A neutral Ba-site vacancy (V_Ba) (site 1 of 2) in Fe2HfBa3O9 (#164) (30-atom cell) was studied in GGA-PBEsol (remark: doubtful: the moment doesn't fit the electron count, so bands are partly filled on this k-mesh), where its total spin moment m_s of the cell equals 13.53 μB and its largest local spin magnetic moment μ_spin equals 2.906 μB.
A substitutional Sc impurity at the Ir site (Sc_Ir) in rutile IrO2 (1 in 8) was studied in HSE06, where its electronic density of states near the Fermi level (within about 0.4 eV) equals 0.353 states/eV per atom.
Within LDA, TiZr2O6(001) (#136) (14.1 Å film) is found to have a calculated energy band gap of 2.45 eV.
Within mBEEF, Rb2PBr5(100) (#107) (19.3 Å film) is found to have a calculated energy band gap of 2.60 eV.